DFT-r2SCAN predicts that Hᵢ⁰ in Zr₅S₂ (P1̄, triclinic) (28 atoms per supercell) has a largest host-atom relaxation distance of 0.035 Å.

DFT-r2SCAN gives a neutral Al-on-Ga antisite (site 3 of 3) in Ga3AlNAs3 (Pm) (32-atom cell) a largest host-atom relaxation distance of 0.042 Å.